Computed values

PBE run on KNa2PS4 [I-42m, no. 121] finished: formation energy = -0.93 eV/atom
PBE run on W2S3Te [P3m1, no. 156] (remark: doubtful: it includes the strain energy of another functional's geometry) finished: formation energy = -0.56 eV/atom
PET-MAD-S 1.6 (machine-learned potential) run on GaBN2 [Pmm2, no. 25] (remark: doubtful: it includes the strain energy of another functional's geometry) finished: formation energy = -0.56 eV/atom
PBEsol run on Ti4Al2CN [P-3m1, no. 164] finished: formation energy = -1.03 eV/atom
PBEsol+D3 run on SnSiC2 [R3m] finished: formation energy = 0.44 eV/atom
PBE run on L11 PtCu (remark: doubtful: it includes the strain energy of another functional's geometry) finished: formation energy = -0.15 eV/atom
r2SCAN+rVV10 run on In2GaAsSb2 [Imm2] (remark: doubtful: it includes the strain energy of another functional's geometry) finished: formation energy = -0.21 eV/atom
PBEsol run on RuFe [Cmmm, no. 65] finished: formation energy = 0.31 eV/atom
MACE-MPA-0 (machine-learned potential) run on VMoSe3Te [P3m1, no. 156] (remark: doubtful: it includes the strain energy of another functional's geometry) finished: formation energy = -0.55 eV/atom
PBE run on Hf2Zr3NbN6 [P3m1] finished: formation energy = -1.60 eV/atom
PET-OMat-S (machine-learned potential) run on MnHg3 [P4/mmm, no. 123] finished: formation energy = 0.29 eV/atom
PBE+D3(BJ) run on HfSn2S5Se [P3m1, no. 156] finished: formation energy = -0.88 eV/atom